Relaxed structures from a DFT study of these cases:
- tris(acetylacetonato)ruthenium adsorbed on bare cubic TaN(100), distorted
- the reaction Ru(acac)3 → Ru(acac)2* + acac* (Ru(acac)3 = tris(acetylacetonato)ruthenium) on bare cubic TaN(100), distorted
- the reaction Ru(acac)3 → C15H20O6Ru* + H* (by C-H scission, on the surface's metal atoms; Ru(acac)3 = tris(acetylacetonato)ruthenium) on bare cubic TaN(100), distorted

They can include metastable forms and reference structures, such as a clean host or a free molecule. Learned potentials proposed many of the starting structures, and made any amorphous part.

A slab (C15H21N48O6RuTa48, net moment 0.2 μB), relaxed in r2SCAN+rVV10 with the first 32 atoms held:
139
Lattice="12.4087 0 0 0 12.4087 0 0 0 27.5" pbc="T T F"
N 0 0 6
N 3.102 0 6
N 6.204 0 6
N 9.306 0 6
Ta 1.551 1.551 6
Ta 4.653 1.551 6
Ta 7.755 1.551 6
Ta 10.858 1.551 6
N 0 3.102 6
N 3.102 3.102 6
N 6.204 3.102 6
N 9.306 3.102 6
Ta 1.551 4.653 6
Ta 4.653 4.653 6
Ta 7.755 4.653 6
Ta 10.858 4.653 6
N 0 6.204 6
N 3.102 6.204 6
N 6.204 6.204 6
N 9.306 6.204 6
Ta 1.551 7.755 6
Ta 4.653 7.755 6
Ta 7.755 7.755 6
Ta 10.858 7.755 6
N 0 9.306 6
N 3.102 9.306 6
N 6.204 9.306 6
N 9.306 9.306 6
Ta 1.551 10.858 6
Ta 4.653 10.858 6
Ta 7.755 10.858 6
Ta 10.858 10.858 6
N 1.558 4.428 8.042
Ta 6.409 0.013 8.121
N 4.721 1.376 8.112
N 10.955 1.396 8.108
N 1.521 1.748 8.148
N 7.724 1.765 8.129
Ta 6.014 3.124 8.149
N 10.774 4.849 8.069
N 4.65 4.858 8.061
Ta 0.152 6.152 8.148
Ta 9.073 6.228 8.071
Ta 6.338 6.29 8.139
N 4.542 7.58 8.056
N 10.831 7.571 8.052
N 7.782 7.994 8.096
N 1.542 10.656 8.14
N 7.736 10.679 8.129
N 4.731 11.028 8.089
N 10.93 11.029 8.095
Ta 0.214 12.401 8.132
Ta 3.027 0.007 8.186
Ta 9.237 0.015 8.181
Ta 3.234 3.103 8.232
Ta 9.459 3.108 8.196
Ta 12.25 3.155 8.235
N 7.717 4.508 8.151
Ta 2.878 6.187 8.166
N 1.541 7.898 8.174
Ta 3.251 9.306 8.232
Ta 6.017 9.261 8.2
Ta 9.467 9.312 8.234
Ta 12.259 9.268 8.181
Ta 4.533 1.45 10.225
Ta 7.873 1.472 10.219
Ta 10.748 1.505 10.221
Ta 4.518 4.521 10.165
Ta 10.939 4.599 10.24
Ta 10.841 7.936 10.223
Ta 1.668 10.913 10.234
Ta 4.541 10.93 10.206
Ta 7.865 10.984 10.222
Ta 10.752 10.991 10.211
Ta 1.656 1.425 10.255
N 6.154 6.093 10.292
N 9.337 6.204 10.268
N 12.294 6.284 10.28
Ta 7.714 7.775 10.319
N 6.222 0.031 10.411
N 6.184 3.063 10.356
Ta 1.451 4.709 10.363
Ta 7.692 4.723 10.355
N 3.179 6.216 10.359
Ta 4.899 7.765 10.363
N 0.042 9.348 10.393
N 6.25 9.486 10.368
N 0.021 12.399 10.427
N 0.014 2.985 10.458
N 9.256 3.124 10.459
N 3.1 9.228 10.511
N 9.246 9.387 10.5
N 3.026 3.069 10.574
Ta 1.57 7.576 10.59
N 9.323 0.031 10.897
N 3.113 12.386 10.902
O 10.607 4.908 12.274
O 7.398 7.721 12.291
O 7.46 4.814 12.401
Ru 8.915 6.277 12.353
O 1.392 6.983 12.386
O 10.429 7.73 12.412
C 1.341 5.465 12.532
H 3.508 5.382 12.624
C 5.941 7.56 12.557
H 11.354 10.267 12.75
H 0.225 9.079 13.004
H 5.796 9.662 13.027
C 6.3 5.059 13.108
C 2.644 5.088 13.213
C 5.673 6.256 13.172
H 5.807 2.982 13.277
H 2.678 4.005 13.359
C 11.377 4.695 13.37
C 11.705 9.47 13.422
C 0.272 5.012 13.48
C 10.689 8.385 13.51
C 5.561 8.7 13.488
H 4.486 8.671 13.692
H 4.826 6.268 13.847
C 5.912 3.866 13.918
H 10.44 2.93 14.07
H 2.728 5.573 14.196
O 8.634 6.302 14.344
C 10.651 3.94 14.442
H 4.976 4.031 14.449
H 6.101 8.643 14.442
H 11.893 9.912 14.397
H 0.661 4.743 14.462
H 6.699 3.64 14.644
H 9.688 4.394 14.675
C 10.094 8.144 14.741
C 9.15 7.172 15.109
H 11.247 3.858 15.349
H 10.428 8.791 15.54
C 8.68 7.103 16.532
H 7.599 7.26 16.557
H 8.865 6.1 16.924
H 9.167 7.837 17.169

A slab (C15H21N48O6RuTa48, net moment 0.4 μB), relaxed in r2SCAN+rVV10 with the first 32 atoms held:
139
Lattice="12.4087 0 0 0 12.4087 0 0 0 27.5" pbc="T T F"
N 0 0 6
N 3.102 0 6
N 6.204 0 6
N 9.306 0 6
Ta 1.551 1.551 6
Ta 4.653 1.551 6
Ta 7.755 1.551 6
Ta 10.858 1.551 6
N 0 3.102 6
N 3.102 3.102 6
N 6.204 3.102 6
N 9.306 3.102 6
Ta 1.551 4.653 6
Ta 4.653 4.653 6
Ta 7.755 4.653 6
Ta 10.858 4.653 6
N 0 6.204 6
N 3.102 6.204 6
N 6.204 6.204 6
N 9.306 6.204 6
Ta 1.551 7.755 6
Ta 4.653 7.755 6
Ta 7.755 7.755 6
Ta 10.858 7.755 6
N 0 9.306 6
N 3.102 9.306 6
N 6.204 9.306 6
N 9.306 9.306 6
Ta 1.551 10.858 6
Ta 4.653 10.858 6
Ta 7.755 10.858 6
Ta 10.858 10.858 6
Ta 9.184 0.073 8.117
N 4.618 1.398 8.126
N 1.606 1.727 8.105
N 7.69 1.73 8.146
Ta 9.431 3.014 8.122
N 1.611 4.489 8.105
N 7.806 4.476 8.077
N 10.819 4.778 8.124
N 4.625 4.876 8.051
Ta 2.931 6.241 8.137
Ta 6.365 6.211 8.119
Ta 9.484 9.248 8.067
Ta 3.302 9.301 8.143
N 1.57 10.65 8.117
N 7.813 10.738 8.095
N 4.604 11.042 8.085
N 10.837 11.011 8.107
Ta 2.901 12.403 8.146
Ta 6.284 0.012 8.23
N 10.915 1.359 8.172
Ta 3.307 3.133 8.196
Ta 12.331 3.082 8.224
Ta 0.151 6.196 8.175
Ta 9.142 6.233 8.169
N 4.677 7.62 8.191
N 10.888 7.569 8.173
N 1.559 7.946 8.16
N 7.734 7.94 8.189
Ta 6.065 9.325 8.154
Ta 0.16 12.391 8.217
Ta 6.05 3.161 8.257
Ta 12.272 9.271 8.294
N 9.26 9.405 10.137
Ta 4.748 1.422 10.241
Ta 7.627 1.428 10.243
Ta 1.444 1.612 10.236
Ta 1.427 4.515 10.213
Ta 11.001 4.529 10.225
Ta 1.456 7.742 10.219
Ta 10.968 10.762 10.207
Ta 1.476 10.855 10.217
Ta 4.782 10.926 10.203
Ta 7.636 10.995 10.194
Ta 10.976 1.656 10.264
Ta 4.694 4.59 10.257
Ta 7.637 4.758 10.288
N 3.032 6.2 10.273
N 9.336 6.181 10.345
N 6.118 6.296 10.277
N 9.312 0.007 10.359
N 3.123 3.051 10.45
N 9.312 3.102 10.366
N 3.19 9.239 10.385
N 6.226 9.318 10.448
N 3.064 12.386 10.426
N 6.245 3.031 10.471
N 0.006 6.173 10.469
Ta 7.78 7.756 10.46
Ta 10.895 7.862 10.549
N 12.383 12.407 10.587
N 0.097 9.322 10.75
Ta 4.679 7.663 10.78
N 6.188 12.397 10.94
N 0.022 3.078 10.95
O 8.597 8.21 12.215
O 7.124 5.048 12.385
C 9.967 8.537 12.448
H 9.66 10.692 12.506
C 5.915 4.535 12.69
C 4.708 5.229 12.665
C 4.393 6.689 12.662
O 5.452 7.621 12.667
H 6.768 2.575 12.919
C 10.795 7.44 12.925
H 3.89 4.635 13.069
H 11.834 7.696 13.132
C 10.132 9.887 13.096
H 2.335 6.519 13.248
H 11.195 10.111 13.224
H 5.022 2.653 13.276
C 5.972 3.19 13.341
Ru 7.407 6.98 13.329
H 3.033 8.129 13.505
H 11.034 4.269 13.551
C 10.327 6.289 13.583
C 3.237 7.057 13.561
H 12.325 5.476 13.709
O 9.116 6.043 13.889
C 11.306 5.228 14.004
H 9.652 9.922 14.08
H 6.209 3.364 14.395
O 7.489 8.663 14.412
H 3.434 6.802 14.611
O 6.443 5.969 14.776
H 11.258 5.09 15.086
H 6.56 10.935 15.276
C 6.845 8.836 15.497
C 6.01 6.51 15.847
C 6.918 10.237 16.036
H 4.552 5.002 16.236
C 6.132 7.856 16.2
H 7.958 10.496 16.245
C 5.321 5.554 16.781
H 6.332 10.36 16.944
H 6.045 4.821 17.145
H 5.672 8.161 17.129
H 4.871 6.06 17.632

A slab (C15H21N48O6RuTa48, net moment 1.5 μB), relaxed in r2SCAN+rVV10 with the first 32 atoms held:
139
Lattice="12.4087 0 0 0 12.4087 0 0 0 27.5" pbc="T T F"
N 0 0 6
N 3.102 0 6
N 6.204 0 6
N 9.306 0 6
Ta 1.551 1.551 6
Ta 4.653 1.551 6
Ta 7.755 1.551 6
Ta 10.858 1.551 6
N 0 3.102 6
N 3.102 3.102 6
N 6.204 3.102 6
N 9.306 3.102 6
Ta 1.551 4.653 6
Ta 4.653 4.653 6
Ta 7.755 4.653 6
Ta 10.858 4.653 6
N 0 6.204 6
N 3.102 6.204 6
N 6.204 6.204 6
N 9.306 6.204 6
Ta 1.551 7.755 6
Ta 4.653 7.755 6
Ta 7.755 7.755 6
Ta 10.858 7.755 6
N 0 9.306 6
N 3.102 9.306 6
N 6.204 9.306 6
N 9.306 9.306 6
Ta 1.551 10.858 6
Ta 4.653 10.858 6
Ta 7.755 10.858 6
Ta 10.858 10.858 6
Ta 9.313 0.145 8.135
N 11.095 1.421 8.082
N 4.604 1.498 8.117
N 7.673 1.677 8.145
N 7.963 4.603 8.112
N 1.524 4.747 8.066
N 10.804 4.69 8.093
N 4.529 4.831 8.105
Ta 12.216 6.33 8.125
Ta 3.059 6.408 8.124
Ta 9.421 6.369 8.138
N 4.868 7.734 8.114
N 1.361 7.793 8.09
N 7.715 7.814 8.149
N 1.556 10.557 8.09
N 4.484 10.82 8.091
N 7.979 10.812 8.11
N 10.826 10.948 8.086
N 1.523 1.668 8.192
Ta 9.448 2.991 8.176
Ta 3.16 3.152 8.18
Ta 6.151 3.213 8.188
Ta 6.268 6.104 8.249
Ta 3.1 9.09 8.17
Ta 9.471 9.173 8.171
Ta 12.194 9.187 8.157
Ta 6.226 9.466 8.219
Ta 0.207 12.294 8.204
Ta 2.904 12.345 8.169
Ta 6.237 12.345 8.177
Ta 12.374 3.179 8.355
N 10.859 7.715 8.954
Ta 4.779 1.408 10.232
Ta 10.787 1.654 10.18
Ta 1.56 4.541 10.244
Ta 4.728 4.575 10.207
Ta 7.692 4.7 10.211
N 0.143 6.164 10.223
Ta 4.774 7.739 10.196
Ta 7.625 7.654 10.229
Ta 4.755 10.942 10.227
Ta 7.57 1.434 10.252
Ta 1.536 1.672 10.267
N 3.186 6.147 10.295
Ta 1.655 7.652 10.291
Ta 1.47 10.834 10.298
Ta 7.612 10.992 10.259
Ta 10.982 10.977 10.329
N 9.276 0.061 10.36
N 0.063 0.152 10.387
N 9.256 3.139 10.412
Ta 11.073 4.669 10.396
N 9.291 6.197 10.445
N 3.17 9.299 10.379
N 9.215 9.372 10.39
N 3.089 12.407 10.419
N 3.224 3.03 10.524
N 12.339 9.229 10.53
N 6.23 3.078 10.559
N 6.225 9.323 10.556
N 12.401 3.034 10.708
N 6.13 6.139 10.711
Ta 10.61 7.915 10.909
N 6.182 12.365 11.021
O 11.048 11.455 12.267
O 1.792 7.26 12.356
O 1.264 10.381 12.406
C 11.569 5.407 12.54
O 11.241 6.825 12.535
Ru 0.125 8.462 12.585
C 0.602 5.16 12.802
H 3.864 5.81 12.807
C 1.721 5.956 12.772
H 10.432 1.617 12.878
O 10.656 9.182 12.95
C 11.482 12.192 13.237
H 0.788 4.186 13.25
H 9.651 4.926 13.411
C 3.002 5.522 13.416
H 8.078 8.802 13.436
H 8.515 10.499 13.532
C 1.363 11.201 13.461
H 3.487 11.32 13.535
H 3.026 4.446 13.592
C 10.712 4.786 13.636
C 10.537 0.854 13.676
H 10.905 3.714 13.708
H 9.532 0.452 13.827
C 0.344 12.062 13.824
C 8.624 9.536 14.042
C 10.07 9.159 14.092
C 2.647 11.089 14.204
H 3.103 6.043 14.374
H 2.789 10.055 14.538
H 10.87 1.37 14.576
H 10.916 5.247 14.612
O 0.434 8.094 14.552
H 0.538 0.297 14.674
H 8.172 9.588 15.03
H 2.689 11.755 15.065
C 10.687 8.825 15.295
C 11.988 8.328 15.468
H 10.084 8.92 16.188
H 0.342 6.944 16.896
C 0.06 7.999 16.853
H 0.96 8.579 17.069
H 11.718 8.204 17.613

A slab (C15H21N48O6RuTa48, net moment 0.2 μB), relaxed in r2SCAN+rVV10 with the first 32 atoms held:
139
Lattice="12.4087 0 0 0 12.4087 0 0 0 27.5" pbc="T T F"
N 0 0 6
N 3.102 0 6
N 6.204 0 6
N 9.306 0 6
Ta 1.551 1.551 6
Ta 4.653 1.551 6
Ta 7.755 1.551 6
Ta 10.858 1.551 6
N 0 3.102 6
N 3.102 3.102 6
N 6.204 3.102 6
N 9.306 3.102 6
Ta 1.551 4.653 6
Ta 4.653 4.653 6
Ta 7.755 4.653 6
Ta 10.858 4.653 6
N 0 6.204 6
N 3.102 6.204 6
N 6.204 6.204 6
N 9.306 6.204 6
Ta 1.551 7.755 6
Ta 4.653 7.755 6
Ta 7.755 7.755 6
Ta 10.858 7.755 6
N 0 9.306 6
N 3.102 9.306 6
N 6.204 9.306 6
N 9.306 9.306 6
Ta 1.551 10.858 6
Ta 4.653 10.858 6
Ta 7.755 10.858 6
Ta 10.858 10.858 6
Ta 9.154 0.035 8.116
N 4.606 1.406 8.137
N 1.608 1.738 8.11
Ta 9.477 3.09 8.102
Ta 3.308 3.156 8.119
N 1.608 4.492 8.11
N 7.821 4.52 8.129
N 10.851 4.827 8.119
N 4.657 4.877 8.11
Ta 9.194 6.292 8.149
N 4.684 7.554 8.073
N 1.577 7.942 8.088
N 7.687 7.934 8.075
Ta 9.422 9.236 8.129
N 1.615 10.667 8.108
N 7.771 10.724 8.105
N 4.586 11.045 8.093
N 10.808 11 8.13
N 10.868 1.368 8.18
N 7.752 1.739 8.152
Ta 6.085 3.129 8.227
Ta 12.338 3.091 8.225
Ta 0.175 6.204 8.214
Ta 2.933 6.231 8.176
N 10.922 7.594 8.168
Ta 3.317 9.272 8.175
Ta 6.022 9.33 8.179
Ta 12.333 9.311 8.24
Ta 0.14 12.396 8.196
Ta 2.891 12.407 8.159
Ta 6.346 6.228 8.306
Ta 6.27 12.399 8.262
Ta 4.796 1.516 10.25
Ta 7.679 1.473 10.239
Ta 1.449 1.63 10.226
Ta 11.004 4.532 10.217
Ta 1.444 4.564 10.222
Ta 4.76 4.596 10.214
Ta 7.681 4.699 10.21
Ta 1.455 7.813 10.213
Ta 10.98 10.747 10.23
Ta 1.432 10.79 10.221
N 3.063 0.037 10.342
N 9.318 0.001 10.343
Ta 11.001 1.652 10.258
N 3.088 6.184 10.333
N 9.394 6.163 10.319
Ta 7.758 7.618 10.297
Ta 4.749 7.821 10.295
Ta 11.006 7.864 10.265
N 9.322 9.322 10.338
Ta 4.746 11.001 10.343
N 3.154 3.073 10.378
N 9.329 3.087 10.363
N 6.249 9.316 10.366
N 3.12 9.36 10.354
Ta 7.615 10.953 10.367
N 12.38 0.001 10.563
N 6.273 3.104 10.649
N 6.139 6.169 10.613
N 12.401 6.194 10.564
N 0.036 3.1 10.938
N 0.045 9.324 10.918
N 6.243 0.1 11.193
H 2.293 6.868 12.422
O 7.221 10.831 12.385
O 8.011 7.59 12.456
O 4.949 8.1 12.507
H 8.846 5.179 12.575
C 6.294 11.913 12.558
H 4.17 12.264 12.646
H 2.435 8.644 12.659
C 4.864 11.423 12.737
C 9.121 7.26 13.088
C 2.641 7.665 13.098
H 10.479 5.578 13.162
C 9.413 5.803 13.267
C 4.119 7.525 13.347
H 7.831 0.771 13.358
Ru 6.818 8.975 13.443
C 6.822 0.438 13.63
H 6.172 1.311 13.729
C 9.924 8.183 13.733
H 2.429 10.999 13.766
C 4.553 10.677 13.907
H 2.079 7.567 14.026
H 10.902 7.827 14.042
H 10.797 11.103 14.042
H 9.11 5.529 14.283
C 9.527 9.425 14.289
C 4.499 6.814 14.465
O 8.321 9.781 14.459
O 5.367 9.918 14.506
C 3.192 10.825 14.529
H 6.886 12.32 14.584
O 6.766 7.45 14.745
C 10.569 10.362 14.818
H 3.705 6.303 14.995
C 5.791 6.699 15.021
H 11.498 9.847 15.061
H 2.945 9.945 15.121
H 3.193 11.695 15.192
H 6.413 4.731 15.528
H 10.191 10.897 15.687
C 6.057 5.63 16.041
H 5.155 5.36 16.588
H 6.833 5.956 16.732

A slab (C15H21N48O6RuTa48, net moment 0.9 μB), relaxed in r2SCAN+rVV10 with the first 32 atoms held:
139
Lattice="12.4087 0 0 0 12.4087 0 0 0 27.5" pbc="T T F"
N 0 0 6
N 3.102 0 6
N 6.204 0 6
N 9.306 0 6
Ta 1.551 1.551 6
Ta 4.653 1.551 6
Ta 7.755 1.551 6
Ta 10.858 1.551 6
N 0 3.102 6
N 3.102 3.102 6
N 6.204 3.102 6
N 9.306 3.102 6
Ta 1.551 4.653 6
Ta 4.653 4.653 6
Ta 7.755 4.653 6
Ta 10.858 4.653 6
N 0 6.204 6
N 3.102 6.204 6
N 6.204 6.204 6
N 9.306 6.204 6
Ta 1.551 7.755 6
Ta 4.653 7.755 6
Ta 7.755 7.755 6
Ta 10.858 7.755 6
N 0 9.306 6
N 3.102 9.306 6
N 6.204 9.306 6
N 9.306 9.306 6
Ta 1.551 10.858 6
Ta 4.653 10.858 6
Ta 7.755 10.858 6
Ta 10.858 10.858 6
N 4.61 4.875 8.048
N 4.682 1.325 8.094
N 10.953 1.42 8.125
N 1.58 1.696 8.148
N 7.6 1.697 8.074
Ta 5.959 3.134 8.086
N 1.649 4.485 8.104
N 10.814 4.706 8.105
Ta 0.17 6.143 8.134
Ta 6.377 6.228 8.135
Ta 9.129 6.154 8.147
N 10.889 7.515 8.072
N 4.691 7.613 8.091
N 1.51 7.916 8.128
N 7.832 7.911 8.113
N 1.581 10.643 8.095
N 7.939 10.727 8.115
N 4.613 10.993 8.117
N 10.822 11.065 8.138
Ta 6.364 12.32 8.123
Ta 2.934 12.369 8.143
Ta 9.196 0.117 8.186
Ta 9.372 2.992 8.185
N 7.726 4.461 8.155
Ta 2.95 6.252 8.154
Ta 3.241 9.284 8.242
Ta 6.169 9.333 8.191
Ta 9.507 9.279 8.209
Ta 12.284 9.302 8.211
Ta 0.171 12.393 8.175
Ta 3.272 3.083 8.273
Ta 12.314 3.116 8.326
Ta 7.769 1.456 10.247
Ta 4.643 1.626 10.243
N 6.244 3.017 10.187
Ta 1.505 4.543 10.224
Ta 1.548 7.852 10.212
Ta 4.716 7.867 10.208
Ta 7.654 7.874 10.21
Ta 10.871 7.867 10.177
Ta 4.715 10.721 10.233
Ta 7.646 10.706 10.213
Ta 1.498 10.815 10.203
Ta 10.911 10.825 10.225
Ta 1.496 1.622 10.264
Ta 4.693 4.551 10.308
N 9.302 6.218 10.294
N 6.184 12.363 10.31
Ta 10.972 1.678 10.411
N 9.362 3.224 10.449
Ta 7.669 4.647 10.373
N 3.11 6.207 10.356
N 6.178 6.248 10.359
N 0.031 6.265 10.375
N 3.104 12.406 10.375
N 9.341 12.362 10.375
N 0.002 12.403 10.523
N 3.084 3.093 10.566
Ta 11.13 4.577 10.611
N 3.095 9.323 10.619
N 9.32 9.321 10.55
N -0.001 9.301 10.702
N 6.183 9.301 10.966
N 0.219 3.009 11.278
O 7.326 1.466 12.311
O 6.918 4.436 12.277
O 10.277 1.835 12.434
C 5.506 4.123 12.446
Ru 8.496 3.17 12.47
O 11.58 4.5 12.543
H 1.725 5.005 12.508
C 6.025 1.555 12.723
C 0.137 3.49 12.701
C 5.251 2.693 12.754
O 9.291 4.997 12.842
H 5.872 11.823 12.857
C 1.443 4.143 13.143
H 4.295 2.534 13.248
H 2.267 3.431 13.161
H 9.245 7.597 13.197
H 5.178 6.079 13.288
C 5.583 0.304 13.421
C 11.047 1.694 13.535
H 4.505 0.289 13.589
C 5.005 5.034 13.559
H 10.842 6.939 13.561
C 12.155 2.433 13.688
H 3.935 4.901 13.727
C 9.809 6.994 13.917
C 9.25 5.601 13.952
H 10.523 12.097 13.995
H 1.303 4.576 14.135
H 6.094 0.248 14.388
O 7.996 2.935 14.406
C 10.549 0.664 14.49
H 5.533 4.842 14.502
H 0.366 2.289 14.565
H 9.522 0.904 14.776
H 9.782 7.483 14.888
C 8.765 5.067 15.156
C 8.198 3.806 15.323
H 11.175 0.601 15.38
H 8.832 5.695 16.034
H 6.68 3.111 16.643
C 7.742 3.366 16.684
H 8.278 2.458 16.969
H 7.902 4.13 17.44

A slab (C15H21N48O6RuTa48, net moment 1.1 μB), relaxed in r2SCAN+rVV10 with the first 32 atoms held:
139
Lattice="12.4087 0 0 0 12.4087 0 0 0 27.5" pbc="T T F"
N 0 0 6
N 3.102 0 6
N 6.204 0 6
N 9.306 0 6
Ta 1.551 1.551 6
Ta 4.653 1.551 6
Ta 7.755 1.551 6
Ta 10.858 1.551 6
N 0 3.102 6
N 3.102 3.102 6
N 6.204 3.102 6
N 9.306 3.102 6
Ta 1.551 4.653 6
Ta 4.653 4.653 6
Ta 7.755 4.653 6
Ta 10.858 4.653 6
N 0 6.204 6
N 3.102 6.204 6
N 6.204 6.204 6
N 9.306 6.204 6
Ta 1.551 7.755 6
Ta 4.653 7.755 6
Ta 7.755 7.755 6
Ta 10.858 7.755 6
N 0 9.306 6
N 3.102 9.306 6
N 6.204 9.306 6
N 9.306 9.306 6
Ta 1.551 10.858 6
Ta 4.653 10.858 6
Ta 7.755 10.858 6
Ta 10.858 10.858 6
N 4.535 1.384 8.098
N 10.788 1.374 8.122
N 7.813 1.727 8.111
N 1.583 1.76 8.109
Ta 6.058 3.049 8.148
Ta 3.261 3.167 8.148
N 7.754 4.429 8.1
N 4.762 4.835 8.116
N 10.914 4.848 8.06
Ta 6.475 6.191 8.143
Ta 0.173 6.283 8.065
N 4.752 7.54 8.117
N 7.765 7.947 8.06
Ta 9.493 9.291 8.125
N 1.607 10.645 8.103
N 7.753 10.673 8.11
N 4.571 11.011 8.103
N 10.816 11.023 8.089
Ta 0.08 0.004 8.198
Ta 9.484 3.128 8.202
Ta 12.246 3.095 8.153
N 1.521 4.547 8.163
Ta 9.184 6.202 8.194
N 10.875 7.632 8.186
N 1.585 7.919 8.194
Ta 3.291 9.246 8.167
Ta 6.052 9.312 8.183
Ta 12.277 9.307 8.154
Ta 2.888 12.402 8.176
Ta 6.266 12.406 8.171
Ta 9.125 12.396 8.205
Ta 3.011 6.204 8.306
Ta 4.783 1.422 10.205
Ta 7.655 1.447 10.229
Ta 10.955 1.419 10.236
Ta 1.437 1.455 10.244
Ta 10.756 4.567 10.229
Ta 4.59 4.666 10.19
N 12.369 6.192 10.217
Ta 4.621 7.749 10.193
Ta 10.965 10.947 10.192
Ta 1.46 10.958 10.215
Ta 4.795 10.975 10.221
Ta 7.647 10.98 10.229
N 3.125 3.03 10.319
N 0.041 3.112 10.31
Ta 7.832 7.718 10.33
N 9.35 9.352 10.26
N 9.272 2.959 10.409
N 6.195 3.126 10.385
Ta 7.851 4.726 10.365
N 6.224 6.222 10.368
N 9.43 6.268 10.38
Ta 1.666 7.643 10.419
N 6.228 9.282 10.441
N 12.381 9.254 10.4
N 3.104 9.357 10.364
Ta 1.673 4.75 10.459
N 3.088 12.4 10.462
N 9.295 12.392 10.505
N 3.281 6.223 10.736
Ta 10.837 7.722 10.884
N 0.01 12.386 10.91
N 6.21 0.009 10.97
O 11.253 4.675 12.268
O 7.803 4.838 12.304
Ru 0.186 6.346 12.264
O 1.868 4.313 12.434
O 1.599 7.793 12.538
O 9.925 7.844 12.546
C 8.422 7.914 12.531
H 8.568 10.101 12.506
H 3.441 2.316 13.045
H 4.139 8.536 13.047
H 3.091 9.943 12.953
H 9.29 3.099 13.053
C 1.489 3.2 13.056
C 11.377 3.593 13.082
C 8.103 9.298 13.096
H 7.023 9.463 13.134
C 0.15 2.921 13.367
C 7.548 5.605 13.361
C 7.839 6.92 13.484
C 3.322 9.062 13.56
C 2.605 2.464 13.735
C 2.136 8.168 13.67
C 10.105 3.231 13.769
H 0.014 2.059 14.013
H 2.283 1.496 14.12
H 5.896 4.465 14.07
H 8.505 9.398 14.112
O 12.367 6.24 14.249
H 10.219 2.328 14.369
H 9.809 4.062 14.421
C 6.853 4.84 14.448
H 7.551 7.331 14.452
H 3.672 9.371 14.542
H 2.99 3.062 14.57
H 7.441 3.966 14.739
C 1.654 7.771 14.902
C 0.602 6.865 15.145
H 6.669 5.457 15.326
H 2.154 8.185 15.766
C 0.18 6.571 16.552
H 0.179 5.49 16.709
H 11.562 6.915 16.693
H 0.822 7.049 17.288

A slab (C15H21N48O6RuTa48, net moment 2.6 μB), relaxed in r2SCAN+rVV10 with the first 32 atoms held:
139
Lattice="12.4087 0 0 0 12.4087 0 0 0 27.5" pbc="T T F"
N 0 0 6
N 3.102 0 6
N 6.204 0 6
N 9.306 0 6
Ta 1.551 1.551 6
Ta 4.653 1.551 6
Ta 7.755 1.551 6
Ta 10.858 1.551 6
N 0 3.102 6
N 3.102 3.102 6
N 6.204 3.102 6
N 9.306 3.102 6
Ta 1.551 4.653 6
Ta 4.653 4.653 6
Ta 7.755 4.653 6
Ta 10.858 4.653 6
N 0 6.204 6
N 3.102 6.204 6
N 6.204 6.204 6
N 9.306 6.204 6
Ta 1.551 7.755 6
Ta 4.653 7.755 6
Ta 7.755 7.755 6
Ta 10.858 7.755 6
N 0 9.306 6
N 3.102 9.306 6
N 6.204 9.306 6
N 9.306 9.306 6
Ta 1.551 10.858 6
Ta 4.653 10.858 6
Ta 7.755 10.858 6
Ta 10.858 10.858 6
N 7.7 7.732 8.02
N 10.85 1.354 8.139
N 4.73 1.538 8.099
N 1.408 1.601 8.1
N 7.782 1.679 8.092
Ta 3.064 2.96 8.102
Ta 12.205 3.1 8.123
Ta 6.202 3.279 8.139
N 4.426 4.725 8.086
N 7.969 4.709 8.101
Ta 0.019 6.413 8.112
Ta 2.913 6.378 8.145
N 4.724 7.737 8.093
Ta 12.382 9.134 8.144
N 7.948 10.64 8.12
N 4.468 10.767 8.124
Ta 6.233 12.322 8.15
Ta 3.002 0.03 8.21
Ta 9.501 3.14 8.169
N 1.51 4.653 8.161
N 10.945 4.846 8.162
Ta 9.495 6.398 8.172
Ta 2.911 9.109 8.159
Ta 9.517 9.102 8.158
Ta 6.223 9.418 8.165
N 10.897 10.841 8.2
Ta 9.217 12.366 8.195
Ta 6.246 6.056 8.281
N 1.513 10.733 8.259
Ta 0.084 12.37 8.416
N 1.419 7.784 8.946
N 10.986 7.733 8.991
Ta 4.79 1.363 10.207
Ta 7.613 1.377 10.225
N 3.167 3.046 10.242
N 0.049 3.105 10.22
Ta 4.793 4.638 10.168
Ta 4.682 7.741 10.172
Ta 4.794 10.988 10.25
Ta 10.962 1.424 10.291
Ta 10.736 4.546 10.295
N 9.276 9.382 10.304
Ta 10.892 10.928 10.303
Ta 7.637 10.952 10.262
Ta 1.525 1.47 10.366
N 6.195 3.041 10.425
N 9.268 2.982 10.359
Ta 7.712 4.712 10.412
N 9.364 6.153 10.39
Ta 7.814 7.675 10.357
N 3.157 9.292 10.41
N 6.2 9.297 10.433
Ta 1.487 10.88 10.361
N 0.026 6.06 10.485
N 3.164 6.112 10.472
N 9.298 12.398 10.507
N 6.158 6.252 10.604
N 3.117 12.356 10.557
Ta 1.599 4.618 10.674
N 12.374 9.337 10.817
N 0.025 12.366 10.817
Ta 1.605 7.516 10.89
Ta 10.993 7.728 11.049
N 6.211 12.38 11.053
O 11.235 4.413 12.325
O 1.645 3.785 12.393
O 7.772 4.753 12.35
C 1.304 2.375 12.507
H 8.42 10.042 12.548
Ru 0.177 6.128 12.554
C 8.352 7.848 12.564
O 9.825 7.814 12.563
C 12.297 2.284 12.949
C 11.262 3.177 12.936
O 1.499 7.629 13.005
H 9.125 3.033 13.059
C 7.981 9.221 13.134
H 3.284 1.842 13.188
H 6.897 9.35 13.173
H 2.236 10.16 13.346
C 7.523 5.522 13.415
H 12.067 1.369 13.491
C 2.249 1.76 13.53
C 7.796 6.839 13.526
H 2.025 0.699 13.669
C 10.001 2.914 13.698
H 3.56 9.066 13.705
H 10.005 1.921 14.147
C 1.627 8.283 14.135
C 2.589 9.414 14.072
H 5.925 4.333 14.174
H 8.382 9.332 14.15
H 2.172 2.267 14.5
H 9.916 3.668 14.488
C 6.878 4.744 14.523
O 12.141 6.035 14.496
H 7.527 7.245 14.502
H 7.501 3.892 14.807
H 2.715 9.893 15.041
C 0.936 7.937 15.276
H 6.695 5.362 15.4
C 0.045 6.854 15.418
H 1.118 8.543 16.153
H 10.706 6.688 16.601
C 11.787 6.602 16.735
H 11.988 5.578 17.056
H 12.112 7.296 17.507
